First-principles data

(0001) surface of hexagonal La<sub>2</sub>O<sub>3</sub>, initially bare, after adsorbing 7.5 HCl per square nanometre, lateral cell area of 1.20 nm² | r2SCAN+rVV10 (remark: a rebuilt layer, which a real surface needn't reach; from a provisional projection) | pre-modification mean ICOHP of the back bonds to La that survive, at surface O that becomes bonded to 1 added H: -3.72 eV | ICOHP_avg,after of retained O–La back bonds for surface O coordinated by 1 added H: -2.59 eV